Formula, Space group, Case, Theory, Remark, DOS within ~0.2 eV of EF [states/eV per atom]
V8Sn, I4/mmm, -, r2SCAN+SOC, -, 1.129
Pt₂Nb, "I4/mmm, No. 139", "(110) facet, 11.9 Å film", TASK, -, 0.448
Ca₃Sr₂Ba₄, "C2/m, No. 12", "(010) facet, 9.3 Å film", r2SCAN+rVV10, -, 1.612
NiAl2, I4/mmm, "(100) surface, 8.0 Å film", mBEEF, -, 0.587
InAg₃Ca, "I4mm, No. 107", "(100) facet, 6.2 Å film", r2SCAN+SOC, -, 0.537
palladium, "R3̄m, No. 166", "(0001) facet, 6.8 Å film", MS1, -, 1.938
Au3InSb2, I4/mmm, "(100) surface, 4.0 Å film", DFT-PBEsol, doubtful, 0.512
Hf3CSb, Cmcm, "(100) surface, 7.0 Å film", DFT-r2SCAN, -, 0.620
Ti₂CSb, "P6₃/mmc, No. 194", -, DFT-HSE06, -, 0.553
Ca5Pd4Ag, P4/mmm, -, SG4, -, 0.348
Ti3TaNb, C2/m, "(110) surface, 6.4 Å film", BEEF-vdW, -, 1.636
Y3C, Immm, "(010) surface, 7.4 Å film", DFT-HSE06, -, 0.561